First-principles data

compound; symmetry; case; method; volume per atom [Å^3/atom]
GeSiO4; P21; -; CHGNet 0.3.0 (machine-learned potential); 16.0
rhombohedral Zr2AsO; R-3m; at a pressure of 7.5 GPa; LDA; 14.6